First-principles data

Hf_La-N_O in A-type lanthana (charge +1, spin 1/2, on the O site with 6 La at a mean 2.73 Å, about C1 symmetry, nucleus: N with 1 Hf at 2.32 Å, 1 O at 2.63 Å and 5 La at 2.65 to 3.28 Å, part of the defect and with the most spin) was studied in HSE06 (remark: this charge is never the stable one), where its ¹⁴N Fermi contact hyperfine constant equals 17.0 MHz, its nitrogen-14 anisotropic hyperfine parameter (A∥ − a)/2 equals 35.7 MHz, its ¹⁴N quadrupole coupling constant e²qQ/h equals 5.67 MHz, its η equals 0.17, its net spin within the atom's Voronoi cell equals 0.852 electrons and its atomic s spin population ρs (PAW sphere) equals 0.017 electrons.
An O atom (bonded to 3 Ga; 2.73 Å from the defect) at an O vacancy with one H 3.1 Å away (charge -1; as H on metal; the missing O was bonded to 3 Ga; the metals nearest to the vacant site are Ga at 1.6 Å, Ga at 2.3 Å, Ga at 2.6 Å, Ga at 3.0 Å and Zn at 3.2 Å) in amorphous In-Ga-Zn-O (In:Ga:Zn = 1:4:1) was studied in LAK on r2SCAN geometries (remark: such values missed their lab check; a learned potential made the glass; it may ionize in a larger cell; metals trap two of the electrons, and in HSE06 such forms are almost never as stable as charge +1; includes a lasting rearrangement of the glass), where its ¹⁷O quadrupole coupling C_Q (eQV_zz/h) equals 5.34 MHz.
Within HSE06, H_i-O_i in monoclinic hafnia (total magnetic moment 1 μB for q = +2 and 0 μB for q = +1, metastable configuration at q = +1) (remark: the pair isn't bound at some charges; one charge is only metastable) is found to have a generalised configuration coordinate offset ΔQ between the +2 and +1 charge states of 6.28 amu^½ Å and a largest atom displacement on changing charge state, +2/+1 of 0.85 angstrom.
Within r2SCAN+rVV10, rock salt GaN with Li on 12.5% of the cation sites and Si on 25% of the cation sites (stress-free, one quasi-random Ga30Si12Li6N48 cell) (remark: this method missed its lab check) is found to have an energy relative to the wurtzite phase of 681.0 meV per formula unit.